{"formula": "GST124", "case": "free-standing 2D crystal, uniaxially strained in-plane by +1%, normal to a shortest lattice vector, remaining dimensions unchanged", "xc": "rSCAN", "E(ε) − E(0) [meV/atom]": 0.541, "uniaxial stress (tension positive) [N/m]": 0.857}